1. 1T'-WTe$_2$ (P2$_1$/m, no. 11): r²SCAN+D3(BJ) lattice constant a 6.270 Å, b 3.501 Å, c-axis lattice parameter 14.26 Å, theoretical density 9.317 g cm⁻³, ⟨d$_{NN}$⟩ 2.742 Å, β angle of the conventional unit cell 90.49 degrees; vs expt.: WTe2 (Pmn21): density 9.43 g/cm³
2. Sc3NO3 (P21/m), (010) surface, 4.7 Å film: r²SCAN surface energy 1.94 J m⁻²
3. rhombohedral AgW$_6$(10$\bar{1}$0) surface (R$\bar{3}$, no. 148), film 6.9 angstroms in thickness: HSE (remark: doubtful: it includes the strain energy of another functional's geometry) surface energy 2.87 J m⁻²
4. monoclinic TaLuO$_4$ (P2/c, no. 13), rhodium substituting for lutetium ($\mathrm{Rh_{Lu}}$), site fraction 1/4: HSE energy of substitution 8.07 eV
5. tetragonal HgI$_2$ (I4$_1$/amd, no. 141), sheet, 1-layer slab: r²SCAN+D3(BJ) electron effective mass m* 0.45 m0
6. trigonal Al$_2$MnMo$_3$C$_2$(11$\bar{2}$0) surface (P3m1, no. 156), film 5.9 angstroms in thickness: HSE computed energy gap 0.00 eV
7. monoclinic InCuMg$_4$(0 0 1) surface (C2/c, no. 15), film 9.9 angstroms in thickness: GGA-PBEsol density of states N(E) averaged over approximately E$_F$ ± 0.2 eV 0.421 states/eV per atom
8. orthorhombic Ag$_2$GeSTe$_2$(1 0 0) surface (Cmc2$_1$, no. 36), film 19.5 angstroms in thickness: HSE conduction band minimum below the vacuum level 4.35 eV
9. orthorhombic BiAgSr(0 0 1) surface (Pnma, no. 62), film 12.7 angstroms in thickness: AM05 (remark: doubtful) E$_{vac}$ − E$_F$ 1.76 eV
10. coesite (SiO2) (C2/c), Be substituting for Si (site 2 of 2), 1 in 8: HSE energy of substitution 6.90 eV
11. Sn6GeSi3 (P1), neutral Si vacancy (next to 1 Ge and 3 Si), 30-atom cell, from the pure elements: r²SCAN (remark: doubtful: a label or description may not fit the structure that was computed) defect formation enthalpy ΔH$_f$ 1.64 eV
12. Hf2S3Se (P3m1), As substituting for S (site 1 of 3), 1 in 12: MGGAC computed energy gap between occupied and unoccupied states 0.000 eV
13. Sc4ZrNi5 (P4/mmm), (101) surface, 12.2 Å film: HSE (remark: doubtful: it includes the strain energy of another functional's geometry) surface energy 1.80 J m⁻²
14. cubic Mo$_5$Ta$_7$W$_4$ (P$\bar{4}$3m, no. 215): PET-OMat-S (machine-learned potential) ΔH$_f$ -0.13 eV/atom
15. orthorhombic SnZr$_6$GeSi$_2$ (Amm2, no. 38): r²SCAN density of states N(E) averaged over approximately E$_F$ ± 0.4 eV 0.701 states/eV per atom, formation energy referenced to the Cmmm phases of Zr$_3$GeSi and Zr$_3$SnSi 6.500 meV atom⁻¹
16. tetragonal Ag$_2$Au$_2$Sr(1 0 0) surface (I4/mmm, no. 139), film 6.2 angstroms in thickness: optB88-vdW (remark: doubtful: it includes the strain energy of another functional's geometry) surface energy 0.97 J m⁻²
17. trigonal AlCo$_2$Si$_2$ (P$\bar{3}$m1, no. 164), antimony substituting for aluminum ($\mathrm{Sb_{Al}}$), site fraction 1/6: BLYP density of states N(E) averaged over approximately E$_F$ ± 0.4 eV 0.280 states/eV per atom
18. tetragonal PdTiZr (P4/mmm, no. 123), neutral zirconium vacancy ($\mathrm{V_{Zr}}$), 54 atoms/cell: GGA-PBEsol density of states N(E) averaged over approximately E$_F$ ± 0.4 eV 0.875 states/eV per atom
19. tetragonal Al$_5$Ir$_4$Ta (P4/mmm, no. 123), niobium substituting for tantalum ($\mathrm{Nb_{Ta}}$), site fraction 1/4: HSE12s density of states N(E) averaged over approximately E$_F$ ± 0.4 eV 0.179 states/eV per atom
20. rhombohedral NiBiF$_6$ (R$\bar{3}$, no. 148): r²SCAN (remark: doubtful) lattice constant a 5.289 Å
21. monoclinic Ba$_4$SbI$_5$(1 0 0) surface (C2/m, no. 12), film 10.1 angstroms in thickness: vdW-DF-cx (remark: doubtful: it includes the strain energy of another functional's geometry) surface energy 0.16 J m⁻²
22. HfAsP (P4/nmm), (100) surface, 3.6 Å film: HISS computed min. direct gap 1.144 eV
23. hexagonal InPtTi (P$\bar{6}$2m, no. 189): r²SCAN theoretical density 11.24 g cm⁻³, ⟨d$_{NN}$⟩ 2.749 Å, lattice constant a 7.562 Å, c-axis lattice parameter 3.201 Å, mean bond length at the Pt site for 11-fold coordination 2.864 Å
24. monoclinic TiTa$_3$C$_3$Si (Cm, no. 8): r²SCAN Debye temperature (elastic) 431.3 K